Crystal & Space group & System & Theory & Remark & Result & measured \\
\hline
Ba3TaHf2O9 & P4/mmm & - & SevenNet-0 (machine-learned potential) & - & wavenumber of the lowest-lying optical phonon at the Brillouin zone centre (negative if imaginary) 63.19 1/cm & - \\
cubic perovskite lead zirconate & - & - & PBEsol & - & Hill shear modulus 82.28 GPa; E_Hill 212.5 GPa; C11 325.9 GPa; C12 91.51 GPa; C44 64.72 GPa & C11 180.3 GPa (cubic perovskite, single crystal, paraelectric phase, softened close to the antiferroelectric transition temperature, Brillouin light scattering), C44 62.6 GPa (cubic perovskite, single crystal, paraelectric phase, close to the antiferroelectric transition temperature, Brillouin light scattering) \\
Sn3S2Se & C2/m & -1% uniaxial strain along [001] & rev-vdW-DF2 & - & calculated Eg^dir 0.165 eV & - \\
rhombohedral NbGa3Li3O8 & #166 & - & PBE+U & doubtful & electronic DOS in a window of about ±0.4 eV centered on the Fermi energy 0.243 states/eV per atom & - \\
rhombohedral CoFe2Mn & #166 & - & MACE-MPA-0 (machine-learned potential) & - & C44 48.73 GPa; Poisson's ratio (Hill) 0.343; vL (polycrystal) 4.870 km/s; polycrystalline shear wave velocity 2.380 km/s; θD from elastic constants 356.2 K & - \\
monoclinic NbTi3O8 & #10 & - & PBE & - & a 4.707 Å; unit-cell edge length b 2.983 Å; lattice parameter c 9.418 Å; volumetric mass density 4.578 g/cm^3; mean NN distance 1.984 Å; angle between the a and c axes of the conventional cell 90.58 deg & - \\
monoclinic Ga3PAs2 & #8 & +2% uniaxial strain parallel to [010] & MACE-MPA-0 (machine-learned potential) & - & wavenumber of the lowest-lying optical phonon at the Brillouin zone centre (negative if imaginary) 67.50 1/cm & - \\
orthorhombic AlBi2LaO6 & #31 & - & r2SCAN & - & volumetric mass density 7.287 g/cm^3; mean NN distance 1.976 Å; a 10.80 Å; unit-cell edge length b 5.315 Å; lattice parameter c 5.399 Å; average of the 6 shortest interatomic distances from the Bi site 2.469 Å & - \\